First-principles data

Q: What does r2SCAN+rVV10 give for the band of the Mo-Cl stretch of Cl bonded to Ir and Mo (one mode per cell) at the reacting site after the step MoO2Cl2 → MoOCl2* + O* on clean (111) surface of iridium (supercell cross-section 1.0 nm²) (remark: not checked against measurements; the product may have lower forms)?
A: The infrared intensity (per cell, field normal to the surface) is 5.8 km/mol.

Task: estimate the DFT (PBEsol) result for the band of the bend of OH bonded to Si (the higher in wavenumber of 2 such; one mode per cell) at the reacting site after the step Hf-O-H* + InMe3 → Hf-O-InMe2* + CH4 (earlier: HfCl4 binds at O-H and loses Cl as HCl, then H2O replaces the grafted group's Cl with OH, releasing HCl (three times)) on SiO2(101) (α-cristobalite, 4.9 single silanols/nm²) (supercell cross-section 1.6 nm²) (remark: such values missed their lab check in r2SCAN+rVV10; noisy force constants; the product may have lower forms).
Answer: harmonic wavenumber 1072 cm-1